Simulation summary

* InZrSb$_{2}$ in Amm2, No. 38, titanium atom occupying a zirconium lattice site (Ti$_{\mathrm{Zr}}$), 1 in 6: HSE (remark: doubtful: it includes the strain energy of another functional's geometry) energy of substitution 1.2 eV
* MgO2 in Pa-3, Al substituting for Mg, 1 in 16: AM05 total magnetic moment per cell 0.998 μ_B, largest single-site spin moment (m$_{max}$) 0.067 μ_B
* Co$_{5}$Fe in Cmmm, No. 65, (010) surface plane, 15.8 Å film: r²SCAN (remark: doubtful) DOS spin polarization near E$_{F}$ -57.28 %
* Co3AlSi5 in C2/c, (110) surface, 9.7 Å film: r²SCAN surface energy per unit area 2.2 J m-2
* La2RhGe in Amm2, neutral Rh vacancy, 24-atom cell, from the pure elements: GGA-PBEsol defect formation enthalpy ΔH$_{f}$ 1.5 eV
* ZnSr$_{4}$ in I4/mmm, No. 139, neutral strontium vacancy (V$_{\mathrm{Sr}}$) (13-fold site), 25-atom cell, Zn-rich: MACE-MPA-0 (machine-learned potential) defect formation enthalpy ΔH$_{f}$ 1.0 eV
* ZrLaBa$_{2}$O$_{6}$ in C2/m, No. 12, neutral antisite zirconium on the barium sublattice (Zr$_{\mathrm{Ba}}$), 30-atom cell, from the pure elements: GGA-PBEsol defect formation enthalpy ΔH$_{f}$ -4.9 eV
* Al6NAsSb4 in C2: r²SCAN cell parameter a 5.783 Å, unit-cell parameter b 17.16 Å, c-axis length 5.794 Å
* GaIn$_{3}$TeSe$_{3}$ in Pm, No. 6: HSE06+D3 cell volume per atom 30 Å^3/atom
* NiIr$_{4}$Ca$_{2}$P$_{3}$ in P$\bar{4}$m2, No. 115, manganese atom occupying an iridium lattice site (Mn$_{\mathrm{Ir}}$) (site 3 of 3), 1 in 12: r²SCAN cell parameter a 4.054 Å, c-axis length 9.676 Å, ⟨d⟩ from the doped site to its 5 NNs 2.318 Å, change in average atomic volume -0.133 %
* SnTi$_{3}$ in Pm$\bar{3}$m, No. 221, gallium atom occupying a tin lattice site (Ga$_{\mathrm{Sn}}$), 1 in 8: GGA-PBEsol density of states within about 0.4 eV of the Fermi energy 1.423 states/eV per atom
* Mg2LaZn2, (100) film, about 9 Å thick (on the ordered crystal's own axes), with Sc for the outermost La: HISS theoretical E$_{g}$ 0.0 eV